DFT results

SevenNet-l3i5 (machine-learned potential) run on AlB5P6 (space group Cm, No. 8) finished: energy of formation = -0.38 eV/atom
r²SCAN+D3(BJ) run on Ga4SeTe3 (space group P3m1, No. 156) finished: energy of formation = -0.46 eV/atom
PBE+U run on AsCoO5Sr (space group C2, No. 5) finished: energy of formation = -2.08 eV/atom
GGA-PBE run on AlGa2N5Sc2 (space group I4mm, No. 107) finished: volume = 10.3 Å³/atom
GGA-PBE run on cubic perovskite cesium calcium tribromide (space group Pm-3m, No. 221) finished: mean electron mass = 0.34 m_e
DFT-LDA run on CdInAlO4 (space group R3m), +1.5% biaxial strain in the (0001) plane, other dimensions held finished: energy relative to the unstrained cell = 5.792 meV/atom, mean in-plane stress, positive in tension = 4.953 GPa
r²SCAN run on TiMo (space group Cmmm), -0.8% uniaxial strain along [010] finished: density of states within about 0.2 eV of the Fermi level = 1.171 states/eV per atom, mean Fermi velocity = 4.472 10⁵ m/s
GFN1-xTB (tight binding) run on AsGa2P (space group P3m1, No. 156) finished: volume = 23.2 Å³/atom
revPBE run on InAlN2 (space group P3m1), +1% biaxial strain in the (0001) plane finished: energy relative to the unstrained cell = 2.322 meV/atom, mean in-plane stress, positive in tension = 2.658 GPa
GGA-PBEsol run on Mo3S8W, 2D slab, uniaxially strained by +1.5% along a shortest lattice vector finished: mean electron mass = 0.42 m_e
GGA-PBE run on cubic perovskite yttrium monoaluminate (space group Pm-3m, No. 221) finished: lattice constant a = 3.713 Å, density = 5.316 g/cm³, mean distance to the nearest neighbour = 2.010 Å; vs experiment: YAlO3 (orthorhombic, Pnma): density 5.35 g/cm³ (single crystal, undoped)
GGA-PBE run on Nb2AsP (space group Pc), +1% uniaxial strain along [010] finished: energy relative to the unstrained cell = 1.615 meV/atom, uniaxial stress, positive in tension = 3.250 GPa
GGA-PBEsol run on GaInSe2, 2D slab, uniaxially strained by +2% along a shortest lattice vector finished: mean distance to the nearest neighbour = 2.552 Å, height between the outermost atoms = 5.066 Å, shortest distance from Ga to its first shell of neighbours = 2.495 Å, longest distance from Ga to its first shell of neighbours = 2.607 Å, transverse strain in the plane = -0.529 %
PBE+U run on Co5Eu2Mn12 (space group R-3m, No. 166) finished: volume = 13.7 Å³/atom
GGA-PBE run on Al2CoNi (space group P4/mmm, No. 123), biaxially strained by +2.4% in the (100) plane finished: density of states within about 0.2 eV of the Fermi level = 0.549 states/eV per atom, mean Fermi velocity = 3.949 10⁵ m/s
PET-MAD-S 1.6 (machine-learned potential) run on Sn5S4Se (space group Immm), +1% biaxial strain in the (001) plane finished: volume = 25.6 Å³/atom
GFN1-xTB (tight binding) run on Al2Ga3In3N8 (space group Cm, No. 8), biaxially strained by +3% in the (100) plane finished: volume = 14.9 Å³/atom
optB88-vdW run on Pt2NCl (space group P-4m2) finished: energy of formation = 0.22 eV/atom
GGA-PBEsol run on Ga2AsCl (space group Pmn21), +1% biaxial strain in the (001) plane finished: lattice constant a = 3.985 Å, lattice constant b = 5.765 Å, lattice constant c = 9.150 Å, density = 3.947 g/cm³, mean distance to the nearest neighbour = 2.426 Å, shortest distance from Cl to its first shell of neighbours = 2.478 Å
DFT-LDA run on Cl8Li6Zn (space group Fm-3m, No. 225) (remark: doubtful: it includes the strain energy of another functional's geometry) finished: energy of formation = -1.86 eV/atom
GGA-PBEsol run on N6Ti5Zr (space group C2/m, No. 12) finished: density of states within about 0.4 eV of the Fermi level = 0.409 states/eV per atom
r²SCAN run on CsNaTe (space group P4/nmm, No. 129) (remark: without LO-TO splitting) finished: top optical phonon = 181 cm-1
MACE-MPA-0 (machine-learned potential) run on AgW4 (space group Fmmm, No. 69) finished: volume = 16.3 Å³/atom
DFT-LDA run on Cs3HI2 (space group P4/mmm, No. 123) finished: energy of formation = -1.21 eV/atom